Computed values

1. ZrPd2Pt [P4/mmm, No. 123]: r²SCAN ΔHf -0.9 eV/atom
2. BaZn6Ga12 [R-3m]: r²SCAN atomic volume 19 Å^3/atom
3. LaInS3 [Pnma, No. 62]: r²SCAN electron mass parallel to the b-axis 0.36 m_e, electron effective mass along the a axis 0.91 m_e, electron mass parallel to the c-axis 0.92 m_e
4. CrZrTe4 [P2/m, No. 10]: r²SCAN+rVV10 ρ × λ (worst axis) 44.5 ×10⁻¹⁶ Ω m², spin polarization of the current 7 %
5. Ba2AlNbS6 [R-3m, No. 166]: r²SCAN conduction-band density-of-states effective mass 0.43 m_e, conduction band effective density of states Nc at 300 K 7.2e+18 cm^-3, CB1–CB2 separation 0.40 eV, effective mass of holes 0.68 m_e, effective hole mass for density of states calculations 0.69 m_e, effective density of states in the valence band at 300 K 1.4e+19 cm^-3
6. CaLa2P [R-3m, No. 166]: r²SCAN+rVV10 electric field gradient Vzz at Ca 0.67 ×10²¹ V/m², EFG asymmetry parameter η at the Ca site 0.00, absolute value of the nuclear quadrupole coupling constant of calcium 0.657 MHz, highest zero-field quadrupole resonance frequency of the Ca nuclei 0.141 MHz, electric field gradient Vzz at La 4.25 ×10²¹ V/m², EFG asymmetry parameter η at the La site 0.00
7. Ti2Ni2Sn [P42/mnm]: r²SCAN occupation n_3d per Ti atom 3.0, centre of gravity of the occupied Ti 3d states with respect to the Fermi energy -2.05 eV, occupation n_3d per Ni atom 8.8, centre of gravity of the occupied Ni 3d states with respect to the Fermi energy -2.35 eV, occupation n_5s per Sn atom 1.4, centre of gravity of the occupied Sn 5s states with respect to the Fermi energy -8.43 eV
8. perovskite TbCrO3: r²SCAN mean local plus induced spin moment per Cr atom 2.93 μB